{"compound": "RbMnCl₃ (rubidium manganese chloride)", "space_group": "P4/mbm", "system": "++− spin pattern", "method": "DFT (PBEsol)", "largest on-site spin moment [Bohr magnetons]": 4.414, "energy difference ΔE with respect to the FM-initialised solution [meV per Mn atom]": -35.81, "measured": "RbMnCl3 (phase not stated): ordered moment 3.9 μB (for Mn, 4.2 K, from (100)+(003)+(101) magnetic lines, neutron diffraction)"}
{"compound": "SrNbSe3", "space_group": "Pm-3m", "method": "BLYP", "V/N [A^3/atom]": 28.0}
{"compound": "Hf₃Zr₃PtSb₂ (hafnium zirconium platinum antimonide)", "space_group": "P6̄2m", "method": "r2SCAN meta-GGA", "ρ [g/cm^3]": 10.66, "mean NN distance [angstrom]": 2.854, "cell parameter a [angstrom]": 7.791, "length of lattice vector c [angstrom]": 3.697, "average Pt-site bond length (6 nearest neighbors) [angstrom]": 2.679}
{"compound": "C₉H₅N", "space_group": "P1̄", "method": "r²SCAN+rVV10", "orientationally averaged effective hole mass (harmonic average) [m_e]": 3.053}
{"compound": "Ti₂GaC MAX phase", "space_group": "P6₃/mmc", "system": "ε_biax = -1.5% in the (112̄0) plane", "method": "r2SCAN meta-GGA", "V/N [A^3/atom]": 13.3}
{"compound": "Ba₂Ru₂O₇ (barium ruthenium oxide)", "space_group": "Fd3̄m", "method": "SCAN", "mean density of states in a window of roughly ±0.4 eV centred on EF [states/eV per atom]": 0.849}
{"compound": "thortveitite-type Sc₂Ge₂O₇", "system": "external pressure of 6 GPa", "method": "r2SCAN meta-GGA", "median of the optical transition energies [eV]": 9.557}
{"compound": "CHF₃", "space_group": "P6₃", "system": "external pressure of 8 GPa", "method": "HSE06+D3", "remark": "doubtful: two programs disagree under rVV10", "electron band mass [m_e]": 3.29}
{"compound": "Ba2SrCoSe6", "space_group": "Fm-3m", "method": "PET-OMat-S (machine-learned potential)", "remark": "without LO-TO splitting", "ω_max(Γ) [1/cm]": 262}
{"compound": "CuNi2AuIn2", "space_group": "Cmmm", "system": "-1.5% uniaxial strain along [001]", "method": "r2SCAN meta-GGA", "longest Au–X distance (X = first-shell neighbor) [angstrom]": 3.510, "average lateral strain [%]": 0.387}
{"compound": "CuMo8", "space_group": "I4/mmm", "method": "DFT (PBEsol)", "theoretical VBM–CBM gap [eV]": 0.00}
{"compound": "VIr7", "space_group": "P-6m2", "method": "SevenNet-l3i5 (machine-learned potential)", "E_f [eV atom⁻¹]": -0.28}